Simulation summary

[r2SCAN with a full core hole] melt-quenched amorphous InGaZnO4 (quench rate 3 K/ps), O atom (neighbours Zn at 1.87 Å (which has 4 O), Ga at 1.90 Å (5 O), In at 2.12 Å (6 O)), defect-free, melt-quenched sample 3, broadened by 1 eV, energy scale aligned to the experimental peak of ZnO (remark: such values missed their lab check; a learned potential made the glass): onset of the O K-edge absorption (where the cross-section reaches 0.25 Mb) = 531.80 eV, centroid of the O K-edge absorption (over 528 to 548 eV) = 538.77 eV, peak energy of the O K-edge absorption (1st of 3 peaks) = 533.7 eV, peak energy of the O K-edge absorption (2nd of 3 peaks) = 537.3 eV, peak energy of the O K-edge absorption (3rd of 3 peaks) = 546.8 eV